Calculated properties

With r2SCAN+rVV10, we obtain for one H2 molecule in amorphous phase of GeS2 (most stable site in a single supercell, center 3.29 Å from the nearest unperturbed host atom, shortest guest–host distance d(H–S) = 3.15 Å) (remark: not checked against measurements; a learned potential made the glass) a solution energy (from the free gas, negative if bound) of -0.12 eV and a zero-point correction to the solution energy of 0.05 eV.
Calculations on gaseous GeH2 with PBE0-D3(BJ) yield a dipole moment of 0.24 D, a HOMO energy of -6.96 eV, a theoretical HOMO-LUMO gap of 3.93 eV, a zero-point energy of 28.4 kJ/mol, a standard entropy at 298 K of 220 J/(mol K) and a harmonic wavenumber of the strongest infrared band of 1917 cm-1.
Calculations on gaseous NiCl2(OH2) (name: aquadichloronickel) with ωB97M-V without VV10//ωB97X-D3(BJ) yield a dipole moment of 4.02 D.
With PBEsol ΔSCF on r2SCAN+rVV10 geometries, we obtain for an S atom (in C2H5S; bonded to C, and to N and Si of the surface) of reacted EtSH (split into C2H5S (on N and Si) and H (on Si)) on bare (0001) face of beta-Si3N4 (surface coverage 0.67 nm⁻²) (remark: not checked against measurements; the surface is metastable, as it has a lower form; other products may be lower) a core-level S 2p3/2 binding-energy shift (relative to S bonded to H and C in gaseous EtSH) of 1.29 eV.
Calculations on an O vacancy holding two H in amorphous Ga-Zn oxide (Ga:Zn = 1:2) (mean over sites) with HSE06 (relaxed in HSE06) (remark: a learned potential made the glass; not checked against measurements) yield a lowest single-hop barrier (charge 0, H moves among the metals) of 0.63 eV, a lowest single-hop barrier (charge 0, from two H on metals to one H on metal and a hydroxyl) of 1.52 eV and a lowest single-hop barrier (charge 0, from two H on metals to H2) of 1.55 eV.
Calculations on a Ga atom (bonded to 5 O; 3.13 Å from the defect) at interstitial H (charge -1; as a hydroxyl; nearest metals Ga at 2.4 Å, Ga at 2.7 Å, In at 2.7 Å, Ga at 2.8 Å and Ga at 3.1 Å) in amorphous oxide with a metal composition of In:Ga:Zn = 2:1:1 with r²SCAN (remark: not checked against measurements; a learned potential made the glass; the structure isn't a minimum in HSE06; it may ionize in a larger cell; metals trap two of the electrons, and in HSE06 such forms are almost never as stable as charge +1; without the cell's charged background, about 0.2 eV higher per unit of positive charge; with the core hole its sign may differ) yield an initial-state Ga 1s binding-energy shift (relative to its element's mean in the defect-free film) of -0.11 eV and an initial-state Ga 1s binding-energy shift (relative to the same atom without the defect) of -0.34 eV.
With RPBE on rescaled r2SCAN geometries, we obtain for a free-standing 0.72 nm thick (110) film of Al3Sc in Pm-3m (5 atomic layers, both faces Al-terminated, with 4.2 H atoms/nm² adsorbed in an ordered layer on the top face) (remark: this method missed its lab check on elements' work functions) a work function (mean of the top and bottom faces) of 3.99 eV.
With RPBE, we obtain for a periodically ordered alloy containing 1 Al_Ga per 4 Ga lattice sites in GaN in P63mc (wurtzite-type, uncharged Ga3AlN4 cell in space group P3m1 with full (0001) monolayers of Al, [0001] tensile loading with all other stresses relaxed to zero) (remark: not checked against measurements; earlier instabilities weren't tested) an ideal tensile strength (first peak of the true stress) of 28.1 GPa, an engineering tensile strain at the peak stress of 12.5 % and a change in the ideal tensile strength from the pure host's of 7.6 %.